First-principles data

amorphous Ga-Zn mixed oxide with a molar Ga-to-Zn ratio of 2:1, Ga atom (with a share of the trapped electrons; neighbours O at 1.85, 1.94 and 1.99 Å; nearest metal Ga at 2.38 Å; 2.45 Å from the defect) at interstitial H (charge -1; as a hydroxyl; nearest metals Ga at 2.4 Å, Zn at 2.5 Å, Ga at 2.7 Å, Zn at 2.8 Å and Ga at 2.9 Å) by r2SCAN meta-GGA (remark: such values missed their lab check; a learned potential made the glass; metals trap two of the electrons; includes a lasting rearrangement of the glass; the sign means little, as η is near 1) → quadrupole coupling C_Q of ⁷¹Ga -29.1 MHz, field-gradient asymmetry η 0.91
amorphous In-Ga oxide (In:Ga = 1:5), Ga atom (bonded to 4 O; 3.88 Å from the defect) at interstitial H (charge -1; as H on metal; nearest metals Ga at 1.5 Å, Ga at 2.7 Å, Ga at 2.9 Å, In at 3.2 Å and Ga at 3.3 Å) by r2SCAN meta-GGA (remark: such values missed their lab check; a learned potential made the glass; usually not the lowest form at this charge; includes a lasting rearrangement of the glass) → quadrupole coupling C_Q of ⁷¹Ga 17.4 MHz, field-gradient asymmetry η 0.89